DFT results

- rhombohedral ordered ZnS0.25Se0.75(11-20) surface (R3m), 7.9 Å thick layer: DFT (PBEsol) ⟨dNN⟩ 2.346 Å, vertical distance between the film's topmost and bottommost nuclei 6.393 Å, minimum interatomic distance 2.253 Å